Computed values

- borosilicate glass (Si30B8O72 model, Si:B = 15:4), reaction B-O + H2 → B-H + H-O of one molecule with one B-O bond, one site picked for a low-lying product, d(B–O) = 1.38 Å, ∠B–O–B = 130°, attacked B bound to 3 O, leaving O to 2 B: transition-state theory on r2SCAN+rVV10 (remark: not checked against measurements; the glass is a bond-switching model; no tunnelling or back reaction) base-10 logarithm of the ZPE-inclusive rate prefactor in s⁻¹ at 25 °C 8.6, lg k at 400 °C (rate constant k in s⁻¹, reactant molecule already beside the bond) -6.2, log10 of the reaction rate per bond in s⁻¹ at 400 °C, in equilibrium with the gas at 1 bar -8.1, base-10 logarithm of the ZPE-inclusive rate prefactor in s⁻¹ at 400 °C 8.6, lg k at 900 °C (rate constant k in s⁻¹, reactant molecule already beside the bond) -0.1, log10 of the reaction rate per bond in s⁻¹ at 900 °C, in equilibrium with the gas at 1 bar -1.9